Computed values

formula; space group; functional; unscreened plasma energy of free electrons [eV]; least unscreened plasma energy over polarisations [eV]; lowest plasmon [eV]; sunlight absorbed by an opaque piece [%]; daylight through a 10 nm film [%]; width of hyperbolic range [eV]
orthorhombic La3Pt2Ga9; Immm; r2SCAN; 3.47; 2.54; 13.86; 40; 18; 0.00